DFT results

wurtzite AlN [No. 186], (Ga_Al–Ge_Al) defect complex, charge 0, spin 1/2, about Cs symmetry, nucleus: Al with 4 N at 1.86 to 1.90 Å, 3.16 Å from the atom with the most spin, mean of 2 alike
functional: HSE06
remark: this charge is never the stable one
aluminum-27 nuclear quadrupole coupling eQV_zz/h: 2.05 MHz
asymmetry of the EFG tensor: 0.57
spin density integrated over the atom's Voronoi cell: 0.010 electrons
integrated s spin density inside the atomic PAW sphere: 0.001 electrons
l = 1 component of the spin population in the atom's PAW sphere: 0.002 electrons
d-projected spin magnetization within the atom's PAW sphere: 0.002 electrons

alpha-Al2O3, (Mg_Al–N_O) defect complex, charge -1, spin 1/2, about C1 symmetry, nucleus: Al with 5 O at 1.88 to 1.97 Å and 1 N at 1.96 Å, 1.96 Å from the atom with the most spin
functional: r²SCAN on HSE06 geometries
aluminum-27 nuclear quadrupole coupling eQV_zz/h: -5.00 MHz
spin density integrated over the atom's Voronoi cell: -0.001 electrons